Computed values

atom of bromine bound to the aluminum-terminated (110) face of Al3Ta already covered with 8.6 carbon atoms per square nanometer, in-plane cell area 1.4 nm² | rev-vdW-DF2 (remark: the surface itself rearranges; the layer rearranges into a lower form than its reference; the layer has a lower arrangement that the search missed; may include a further rebuilding of the surface) | ΔWF on adsorption 0.02 eV | highest harmonic vibrational frequency of the adsorbate 155 cm-1